DFT (r2SCAN) gives La4Co3Al16 (space group No. 123) an average Bader charge of La of 1.00 e, an average Bader charge of Co of -2.93 e and an average Bader charge of Al of 0.30 e.
DFT (r2SCAN) gives NaAg3F6 (space group No. 38) an Ag–F nearest-neighbor distance of 2.05 Å and a Na–F nearest-neighbor distance of 2.44 Å.